Simulation summary

With ωB97M-V//ωB97X-D3(BJ), we obtain for the gas-phase dissociative ionization e⁻ + Al(iPr)2 → Al(iPr) + iPr⁺ + 2 e⁻ (remark: not checked against measurements) a thermochemical onset at 0 K of 8.58 eV.

Calculations on the surface reaction CH3NH2_ads → CH2NH2_ads + H_ads on single-crystal Cu(111) with rev-vdW-DF2 (remark: this method missed its lab check) yield an Ea from the adsorbed reactant of 1.49 eV and an energy of the activated complex relative to the reactant in the gas phase of 0.66 eV.

Calculations on reacted Al2Cl6 (split into 2 × AlCl3 (on O)) on α-cristobalite SiO2(101) with 4.9 single silanols per nm² (coverage 0.61 per nm²) with r2SCAN on r2SCAN+rVV10 geometries (remark: other products may be lower) yield an adsorbate-induced vacuum level shift relative to the adsorbate-free surface of 0.86 eV.

Calculations on Sc adatom on a freestanding 2H-WSe2 monolayer with HSE (remark: the same atoms are lower as another defect; such values missed their lab check) yield a donor level (+1/0) above Ev of 1.32 eV, a donor level (+1/0) below Ec of 0.76 eV and a CTL (+1/0) w.r.t. vacuum of -4.16 eV.

Calculations on interstitial N in monoclinic ZrO2 (P21/c) with HSE (remark: the guest may have taken a host atom's site) yield a minimum N–Zr interatomic distance in charge state -3 of 2.00 Å.

Calculations on tetrakis(tert-butoxo)hafnium adsorbed on a full inhibitor layer of pyridine (bound by pyridine → C5H4N* + ½ H2; 4.7 per nm²) on clean (110) facet of W (lateral cell area: 1.48 nm²) with rev-vdW-DF2//r2SCAN+rVV10 (remark: not checked against measurements) yield an adsorption energy of the intact molecule, negative when bound of -0.79 eV.

With GGA-PBEsol, we obtain for the band of the skeletal bend at C bonded to C and three F (mixed with the skeletal bend at C bonded to C and two O; the highest in wavenumber of 4 such; one mode per cell) at the reacting site after the step OH* + CF3COOH → O2CCF3* + H2O on hydroxylated monoclinic HfO2(-111), with 2.3 terminal OH and 2.3 bridging OH per nm² (1.3 nm² cell) (remark: not checked against measurements; the product may have lower forms) an infrared band strength per cell for out-of-plane polarisation of 32 km/mol.

With rev-vdW-DF2, we obtain for the reaction CH2CN* + O* → CHCN* + OH* on Ni(111) a C–H distance in the transition state, breaking bond of 1.45 Å, a H···O distance in the TS geometry (bond making) of 1.25 Å, a transition-state imaginary-mode wavenumber with immobile slab atoms, sign dropped of 1535 cm^-1, a Q_ads^TS (Bader, net) of -1.46 e and a ΔE_ZPE‡ for the forward reaction of -0.16 eV.

Calculations on (Al_Zr, V_O) defect pair at the 180° domain wall parallel to (010) in the polar orthorhombic Pca2₁ phase of ZrO2 (wall: locally Pbca with tetragonal pattern reversed and polar layers in register, charge: +1, defect positions: (0, 0, 0) and (0.25, -0.25, 0.25) in nonpolar parent cell, site: O (CN 3), wall area per complex: 54 Å²) with r2SCAN+rVV10 (remark: not checked against measurements; uncorrected for its images' field, which can attract the wall) yield a domain-wall binding energy of the defect (positive = bound) of -0.004 eV and a magnitude of the energy change of the defect from one domain to the other of 0.000 eV.

Calculations on the reaction SiH3CH3(g) → SiH2CH3* + H* (dissociative adsorption) at the two atoms of one dimer (bare Ge and bare Ge) on 2×1 reconstruction of the clean Ge(001) surface (2.56 nm² slab cell) with RPBE//r2SCAN+rVV10 (remark: not checked against measurements) yield an adsorption energy prior to reaction, negative for binding of 0.27 eV and a ΔE_rxn from the separated reactants to the product of -0.79 eV.

Calculations on gaseous GeCl2(OH) (name: dichloro(hydroxo)germanium) with ωB97M-V//ωB97X-D3(BJ) yield an energy of the relaxed cation relative to the cation at the neutral geometry of -1.24 eV and an energy change on structural relaxation of the anion after vertical electron attachment of -1.07 eV.

With optB88-vdW//rev-vdW-DF2, we obtain for bond scission in Mo(NH2)(CO)5* to give Mo(CO)5* and NH2* on a β-Mo2N(001) slab terminated by Mo and N atoms (remark: the same calculation in rev-vdW-DF2 missed its lab check) an Ea from the adsorbed reactant of 1.03 eV.

With GGA-PBEsol, we obtain for W2OsB2 (Pnnm, #58) (geometry optimized at the r²SCAN level, axis convention c < a < b) a ballistic conductance per unit area across the (111) plane of 0.615 ×10¹⁵ S/m².

With LAK on r2SCAN geometries, we obtain for an O atom (bonded to 1 In, 2 Ga and 1 Zn; 3.17 Å from the defect) at interstitial H (charge -1; as H on metal; nearest metals Zn at 1.7 Å, Ga at 1.8 Å, Ga at 3.0 Å, Zn at 3.3 Å and Ga at 3.3 Å) in amorphous InGaZnO4 cooled from the melt at 3 K/ps (remark: such values missed their lab check; a learned potential made the glass; usually not the lowest form at this charge; includes a lasting rearrangement of the glass) a ¹⁷O quadrupolar coupling constant C_Q of -2.71 MHz.

Calculations on a Si dangling bond (backed by two N and one O) near the interface of Si2N2O on Si(001) (3.4 Å into the amorphous Si2N2O from interface 2, total charge 0, reaction: Si-H + H′2 → Si-H′ + HH′) with RPBE + transition-state theory with a kT/h prefactor (remark: one path at one site in one model; not checked against measurements) yield a base-10 logarithm of the zero-point-corrected forward rate in s⁻¹ at 125 °C of -16.4, a base-10 logarithm of the zero-point-corrected forward rate in s⁻¹ at 400 °C of -4.2, a decadic logarithm of the ZPVE-corrected rate constant of the reverse reaction in s⁻¹ at 125 °C of -16.4 and a decadic logarithm of the ZPVE-corrected rate constant of the reverse reaction in s⁻¹ at 400 °C of -4.2.

With r2SCAN molecular dynamics, we obtain for a recoiling N atom in Si3N4 (β-Si3N4, 182-atom supercell, T = 0 K, site not on a 3-fold axis, coordinated by 3 Si, initial velocity ≈3° from [0001] and 34° from the vector to a bonded atom, N lying 2.9 Å along and 0.1 Å off the recoil line) (remark: not checked against measurements; from the kinematics of one head-on collision with a free atom) a kinematic threshold energy Eth of incident H ions for any lasting lattice damage of 78.6 eV, a kinematic threshold energy Eth of incident He ions for any lasting lattice damage of 28.5 eV, a kinematic threshold energy Eth of incident B ions for any lasting lattice damage of 20.0 eV, a kinematic threshold energy Eth of incident F ions for any lasting lattice damage of 20.2 eV, a kinematic threshold energy Eth of incident Ar ions for any lasting lattice damage of 25.6 eV and a kinematic threshold energy Eth of incident As ions for any lasting lattice damage of 37.1 eV.